Simulation summary

crystal & space group & case & functional & result \\
\hline
orthorhombic SrAuZn & Imma & in the unit cell of SrRhZn & MS-B86bl & near-Fermi-level density of states (DOS, window half-width ≈ 0.2 eV) 0.538 states/eV per atom \\
hexagonal LuTaP$_2$ & P6$_3$/mmc & - & r2SCAN+rVV10 & near-Fermi-level density of states (DOS, window half-width ≈ 0.2 eV) 0.051 states/eV per atom \\
cubic Ni$_3$SnN & Pm-3m & - & r²SCAN & near-Fermi-level density of states (DOS, window half-width ≈ 0.2 eV) 0.637 states/eV per atom \\
hexagonal Ti$_2$Se & P6$_3$/mmc & (0001) in-plane biaxial strain of -3.6% & r²SCAN & near-Fermi-level density of states (DOS, window half-width ≈ 0.2 eV) 0.508 states/eV per atom; E$_{strain}$ 31.25 meV atom⁻¹; mean in-plane normal stress in the tension-positive convention -8.520 GPa \\
Rh & I4/mmm & - & MS-B86bl & near-Fermi-level density of states (DOS, window half-width ≈ 0.2 eV) 1.357 states/eV per atom; average electron speed at the Fermi level 5.710 10⁵ m/s \\
tetragonal BaCaLa$_2$Rh & P4/mmm & - & GGA-PBEsol & near-Fermi-level density of states (DOS, window half-width ≈ 0.2 eV) 1.146 states/eV per atom; Hill shear modulus 15.92 GPa; VRH-averaged elastic modulus E 41.07 GPa; elastic stiffness constant C$_{11}$ 66.68 GPa; elastic stiffness constant C$_{12}$ 23.37 GPa; elastic stiffness constant C$_{13}$ 16.00 GPa \\
tetragonal SiP & I4mm & in the unit cell of GeP & HSE & near-Fermi-level density of states (DOS, window half-width ≈ 0.2 eV) 0.179 states/eV per atom; average electron speed at the Fermi level 16.38 10⁵ m/s \\
tetragonal BaMgZnGa$_2$ & I-4m2 & - & HSE & near-Fermi-level density of states (DOS, window half-width ≈ 0.2 eV) 0.387 states/eV per atom \\